Simulation summary

cubic Mg₃N₂
functional: r²SCAN
net moment: 0.00 μB/atom

K2LiTi5O12 in P1, start: HSE06
functional: spin-polarised G₀W₀@HSE06
margin from the conduction edge up to the lowest empty d level by G0W0 from HSE06: 2.41 eV

Tl4SiO4 in P213
functional: HSE06
calculated band gap: 3.32 eV

Pt₃TiSb₅ in P2₁
functional: r2SCAN+rVV10
remark: the magnetic order is undecided
net moment: 0.05 μB/atom

InSe in I4/m
functional: r2SCAN+rVV10
net moment: 0.00 μB/atom

FeScGaIrO6 in P31m
functional: r²SCAN
gain of the lowest order found, collinear or not, over the try's own: 13.8 meV per magnetic atom
gain of a non-collinear order with the crystal held: 22.2 meV per magnetic atom
angle between the nearest spins that lie on no one line: 120 °
gain of a non-collinear order over the lowest collinear one: 13.8 meV per magnetic atom
gain of a non-coplanar order over the lowest flat or collinear one: 0.0 meV per magnetic atom
lead of the lowest order, collinear or not, over parallel spins: 284 meV per magnetic atom

SnHgS in P2₁/m
functional: r2SCAN+rVV10
net moment: 0.00 μB/atom

PbTiO4 in P21/c
functional: r2SCAN+rVV10
net moment: 0.00 μB/atom

Ni2Rh2O5 in C2/m
functional: r2SCAN+U
volume: 10.6 Å³/atom

C₅HB₂N₂ in R-3m
functional: r2SCAN+rVV10
volume: 7.1 Å³/atom

BiAu₂AgO in P1
functional: r2SCAN+rVV10
energy of formation: -0.43 eV/atom

Al₃NiO₆ in R3
functional: r2SCAN+U
volume: 8.7 Å³/atom

Ir₅Ta₂Si in P-62m
functional: r²SCAN
net moment: 0.00 μB/atom

YCr2ZrO6 in P21
functional: r²SCAN
largest atomic moment: 2.40 μB
magnetisation: 0.00 T
lead of parallel spins over the best other order: -33 meV per magnetic atom

IrPtBr₇ in P-1
functional: r2SCAN+rVV10
calculated band gap: 1.13 eV

CoGeS₃ in P4₂/mnm
functional: HSE06
calculated band gap: 2.70 eV